{"formula": "CdHg3Mg2O6", "sg": "P1, no. 1", "xc": "r²SCAN", "ΔH_mix relative to Hg2MgO3 (Cmc21) and Cd2MgO3 (Cmc21) [meV atom⁻¹]": -1.022}